Compound	Space group	System	Theory	Remark	Result	measured
SbGa₃P₃As	Cm	-	LDA	-	calculated band gap 0.00 eV	-
Ti₂ZrTaO₈	Cmm2	-	PBEsol	-	largest local spin magnetic moment μ_spin 0.441 Bohr magnetons	-
SrC2N2Se2	C2/c	-3.6% uniaxial strain along [001]	PBE+D3(BJ)	doubtful	conduction-band effective mass 1.63 mₑ	-
AlGaN₂	P3m1	uniaxially strained by +2% along [0001]	PBEsol	-	mean ε_trans -0.367 %	-
SnSi₂C₃	P3m1	-	rev-vdW-DF2	-	formation energy from the elements 0.63 eV atom⁻¹	-
Nb₃Ta₂N₅	R3̄m	-	LAK	-	formation energy from the elements -0.97 eV atom⁻¹	-
Sn₂GeSiO₈	C2	-1.5% equibiaxial strain in (001)	PBE	-	conduction-band effective mass 0.47 mₑ	-
WSSe	-	sheet, in the PtSSe lattice	HSE03	doubtful: this k-mesh is coarse for a metal	workfunction 5.14 eV	-
Zn2SSe	P3m1	-1.5% biaxial strain in the (0001) plane	PBE	-	unit-cell edge length a 3.889 angstrom; unit-cell edge length c 6.540 angstrom; theoretical density 4.687 g/cc; average nearest-neighbour interatomic distance 2.378 angstrom; min. S–1NN distance 2.354 angstrom; longest S bond length in the first coordination shell 2.372 angstrom	-
NbFeO₄	Cmmm	-	SCAN	not the ground state	largest local spin magnetic moment μ_spin 4.139 Bohr magnetons	-
WNbS2Se2	P3m1	+1.6% biaxial strain in the (0001) plane	PBE+D3(BJ)	-	mean atomic volume 19.8 Å³ per atom	-
15R-SiC	-	under biaxial strain of +1% in the (0001) plane, other dimensions fixed	PBEsol	-	harmonic average of the effective mass of holes over crystal directions 0.607 mₑ; strain energy per atom 3.840 meV atom⁻¹; mean in-plane stress (negative in compression) 5.829 GPa	unstrained SiC (phase not stated): hole mass = 1 m_e
Ge₄TeSe₃	R3m	uniaxially strained by +3.6% along [0001]	PBE	doubtful	strain energy per atom 2.106 meV atom⁻¹	-
Te₄Se₅	P1	-0.75% equibiaxial strain in (100)	PBEsol	-	unit-cell edge length a 6.906 angstrom; cell length b 6.830 angstrom; unit-cell edge length c 6.832 angstrom; theoretical density 6.101 g/cc; average nearest-neighbour interatomic distance 2.604 angstrom; min. Te–1NN distance 2.662 angstrom	-
GeSiN₂	P3m1	-	PBE+D3(BJ)	-	theoretical density 4.052 g/cc; average nearest-neighbour interatomic distance 1.824 angstrom; unit-cell edge length a 2.943 angstrom; unit-cell edge length c 7.033 angstrom; average of the 3 shortest interatomic distances from the Ge site 2.012 angstrom	-
ZnSe	-	-	PBE	-	bulk modulus B0 56 GPa	bulk modulus = 62 GPa (zincblende, ultrasonic)